First-principles data

When an ordered monolayer of the amine C4H11N (R-NH2 → RNH2*, R = butyl) on pristine Cu(111) (5.21 molecules per nm², 2 per cell) is calculated with BEEF-vdW on rev-vdW-DF2 geometries (remark: not checked against measurements; not every molecule is bonded to the surface), the grafting energy per molecule from the vapour onto the ungrafted surface (favourable when negative) is -0.57 eV.